Simulation summary

VRu2Zn (space group P4/mmm), -1.5% uniaxial strain along [110]; HSE06 hybrid DFT; theoretical band gap: 0.00 eV
monoclinic hafnium oxide (space group P21/c, monoclinic), shear strain of +3.38% between the [001] and [010] directions; HSE06 hybrid DFT; theoretical band gap: 5.64 eV [lab value: unstrained HfO2 (monoclinic, P21/c): band gap = 5.8 eV]
AgNi2Ru (space group R-3m, rhombohedral); DFT (PBEsol); theoretical band gap: 0.00 eV
barium oxide (BaO) (space group P63mc, hexagonal), keeping the PbO lattice; HSE06 hybrid DFT; theoretical band gap: 3.34 eV [lab value: unstrained BaO (phase not stated): band gap = 3.98 eV (2 K, direct, at X)]
TaGe2 (space group P6222), at 10 GPa; HSE12s; theoretical band gap: 0.00 eV [lab value: TaGe2 (C40, P6222) at ambient pressure: band gap = 0 eV (a metal, no gap)]
Ba4SeS3I4 (space group C2, monoclinic); GW (G0W0@PBEsol); theoretical band gap: 2.80 eV
Cd3HgZn2Se6 (space group Cm); HSE06 hybrid DFT; theoretical band gap: 1.21 eV
VIr (space group Pmma); r2SCAN+SOC; theoretical band gap: 0.00 eV